At the DFT-r2SCAN level, WC-type hafnium monosulfide shows a volume per atom of 17.1 Å³ per atom.